PBE+D3(BJ) predicts that a substitutional S impurity at the Cl site (site 6 of 6) in monoclinic Sb$_{4}$P$_{3}$Cl$_{3}$ (Pm, monoclinic) (16.7% S substitution) has a density of states N(E) averaged over approximately E$_{F}$ ± 0.4 eV of 0.175 states/eV per atom.

r²SCAN+D3(BJ)-ATM predicts that a neutral Mo interstitial in Mo (supercell size: 32 atoms) has a density of states N(E) averaged over approximately E$_{F}$ ± 0.4 eV of 0.623 states/eV per atom.

r²SCAN gives a neutral vacant Si site (site 6 of 6) in orthorhombic ordered Hf$_{0.25}$Zr$_{0.25}$Ti$_{0.5}$Si$_{2}$ (Amm2, orthorhombic) (supercell size: 36 atoms) a density of states N(E) averaged over approximately E$_{F}$ ± 0.4 eV of 0.266 states/eV per atom.

r²SCAN+rVV10 gives neutral antisite B on the P sublattice (3-fold site) in trigonal InBP$_{2}$ (P3m1, trigonal) (supercell size: 36 atoms) a density of states N(E) averaged over approximately E$_{F}$ ± 0.4 eV of 0.129 states/eV per atom.

PBEsol predicts that a substitutional Ta impurity at the Mo site (site 4 of 4) in trigonal TiMo$_{2}$SiC$_{4}$ (P3m1, trigonal) (8.33% Ta substitution) has a density of states N(E) averaged over approximately E$_{F}$ ± 0.4 eV of 0.483 states/eV per atom.

PBE predicts that a neutral vacant N site (site 1 of 3) in rhombohedral Hf$_{4}$N$_{3}$ (R3m, rhombohedral) (supercell size: 28 atoms) has a density of states N(E) averaged over approximately E$_{F}$ ± 0.4 eV of 0.445 states/eV per atom.

PBE predicts that trigonal TaWAl$_{10}$ (P312, trigonal) (remark: doubtful) has a density of states N(E) averaged over approximately E$_{F}$ ± 0.4 eV of 0.291 states/eV per atom.

PBEsol gives a neutral vacant Se site in cubic PdSe$_{2}$ (Pa-3, cubic) (supercell size: 24 atoms) a density of states N(E) averaged over approximately E$_{F}$ ± 0.4 eV of 0.604 states/eV per atom.